Computed values

[SCAN] MgRuAl (Pmmm): formation energy = -0.36 eV/atom
[r2SCAN+D3(BJ)] AsSeBr (P21/m): volume = 26.6 Å³/atom